Simulation summary

We ran PBEsol on orthorhombic AlSn7Te8 [Fmm2] (near configuration) and found that its shortest Al–Al distance is 4.353 Å.